monoclinic In4PO4I (space group C2/m), +2% axial strain in the [100] direction / r2SCAN / E(ε) − E(0) 1.409 meV per atom / stress along the uniaxial loading direction (positive for tension) 1.243 GPa
orthorhombic ordered NbAs0.5P0.5 (space group Imm2), under biaxial strain of +1.6% in the (001) plane, other dimensions fixed / MACE-MPA-0 (machine-learned potential) / E(ε) − E(0) 11.48 meV per atom / mean biaxial stress (tension positive) 6.543 GPa
demicheleite-(Br) (BiSBr), -1.2% axial strain in the [001] direction / PET-OMAD-S+D3(BJ) (machine-learned potential) / E(ε) − E(0) 0.382 meV per atom / stress along the uniaxial loading direction (positive for tension) -0.413 GPa
tetragonal Ti-Co-Al compound TiCo2Al2 (space group I4mm), -2% axial strain in the [100] direction / PET-OMAD-S (machine-learned potential) / E(ε) − E(0) 3.268 meV per atom / stress along the uniaxial loading direction (positive for tension) -4.405 GPa
rock salt AgCl, (110) biaxial strain, ε = -1.5% / vdW-DF / E(ε) − E(0) 1.004 meV per atom / mean biaxial stress (tension positive) -0.449 GPa
monoclinic EuSrO2 (europium strontium oxide) (space group P2/m), +3.6% strain along the [001] axis, no transverse cell relaxation / PET-OMat-S (machine-learned potential) / E(ε) − E(0) 10.57 meV per atom / stress along the uniaxial loading direction (positive for tension) 5.315 GPa
CoMoS2Se2, sheet, +3% uniaxial strain in its plane, at right angles to a shortest lattice vector, other dimensions held / MACE-MPA-0 (machine-learned potential) / E(ε) − E(0) 9.162 meV per atom / σ2D (uniaxial, tensile positive) 3.023 N/m
tetragonal ordered W0.75Mo0.25O3 (space group P4mm), (001) biaxial strain, ε = +1.6% / PBE (remark: doubtful) / E(ε) − E(0) 9.197 meV per atom
trigonal ordered GaTe0.25Se0.25S0.5 (space group P3m1), (0001) biaxial strain, ε = -2% / PBE+D3(BJ) / E(ε) − E(0) 7.424 meV per atom / mean biaxial stress (tension positive) -2.419 GPa
tetragonal ordered GaSb0.5As0.5 (space group P-4m2), sheared by +3.38% between the [100] and [001] axes / PET-MAD-S 1.6 (machine-learned potential) / E(ε) − E(0) 4.596 meV per atom / shear component of the stress tensor 1.630 GPa
trigonal ordered Ge0.75Si0.25 (space group P3m1), under biaxial strain of -2.25% in the (0001) plane, other dimensions fixed / PBEsol (remark: doubtful) / E(ε) − E(0) 14.74 meV per atom
orthorhombic Ag6GaSb (silver gallium antimonide) (space group Pmm2), -2.25% strain along the [100] axis, no transverse cell relaxation / SevenNet-l3i5 (machine-learned potential) / E(ε) − E(0) 3.166 meV per atom / stress along the uniaxial loading direction (positive for tension) -2.489 GPa